DFT results

We ran r²SCAN+rVV10 on a surface Mo atom (bonded to 10 Mo, and to N and Si of the adsorbate; 0.1 Å above the adsorbate-free surface's top heavy atom; one of 2 alike) beside intact adsorbed SiH2(NEt2)2 on bare Mo(110) (coverage 0.65 per nm²) (remark: at best metastable, as a reacted form is lower) and found that its minimum bond distance r_min(Mo–Mo) is 2.67 Å, its maximum bond distance r_max(Mo–Mo) is 3.25 Å, its Mo–N(ads) bond length is 2.57 Å and its Mo–Si(ads) bond length is 2.89 Å.